DFT results

SevenNet-l3i5 (machine-learned potential) predicts that ThGeTe [I4/mmm] has an elastic stiffness c44 of 31.95 GPa and a VRH Poisson's ratio of 0.307.
PBEsol predicts that the (110) surface of TiGeSi [F222] (6.3 Å film) has a work function of 4.7 eV.
PBEsol gives a lithium substitutional on zinc (LiZn) in beta-brass (CuZn) [Pm-3m, #221] (1 in 16) a substitutional energy of 0.0 eV.
PBEsol predicts that Fe2 Mn2 Ni7 Pt5 [P2, #3] has a density of 13.49 g/cm³, an average nearest-neighbor distance of 2.533 Å, a unit-cell edge length a of 5.181 Å, a b lattice parameter of 7.362 Å, a lattice constant c of 5.188 Å and an interaxial angle β in the conventional cell of 91.15 degrees.
rSCAN gives Hf3 Mo2 N6 Ti1 [P-62m, #189] a calculated band-gap energy of 0.0 eV.
r2SCAN predicts that Al1 B1 Ga2 N2 P2 [Pm, #6] has a ⟨dNN⟩ for Al of 1.844 Å and a ⟨dNN⟩ for B of 1.581 Å.
rev-vdW-DF2 predicts that Lu1 S2 Sc1 [P4/mmm, #123] has an atomic volume of 18 Å3/atom.
PBE predicts that HfTiNi2Sn2 [Pmn21] (remark: doubtful) has a CBM effective mass of 0.65 mₑ.
r2SCAN gives Cd1 Hg3 Se1 Te4 Zn1 [Cm, #8] an energy relative to the composition-weighted average of Hg3Zn2SeTe4 and Hg3Cd2SeTe4 in their Cm forms of -2.776 meV atom⁻¹.
PBEsol predicts that the (001) surface of SiSn [Pmma] (12.1 Å film, hydrogen-capped) has an electron affinity (EA) of 4.1 eV.
LDA gives Ge7 Mn6 Ni16 [Fm-3m, #225] an electronic density of states near the Fermi level (within about 0.4 eV) of 0.670 states/eV per atom and a maximum local spin moment of 3.437 μB.
PBE0 predicts that Hg substituting for Li in LiH [Fm-3m] (1 in 27) has a calculated width of the largest electronic gap close to EF of 2.047 eV, a calculated energy separation between the highest filled and lowest empty states of 1.006 eV, a cell spin magnetic moment of 1 μB and a maximum local spin moment of 0.115 μB.